{"compound": "MgLa₂CoC", "space_group": "P4/mmm", "system": "under 8 GPa", "method": "PBEsol", "volume [Å³ per atom]": 19.4}
{"compound": "Ca₂Pd₆Ga", "space_group": "C2/m", "system": "+2% strain along the [100] axis, no transverse cell relaxation", "method": "PBEsol", "density of states within about 0.2 eV of the Fermi level [states/eV per atom]": 0.373, "energy relative to the unstrained cell [meV/atom]": 3.549, "uniaxial stress, positive in tension [GPa]": 3.157}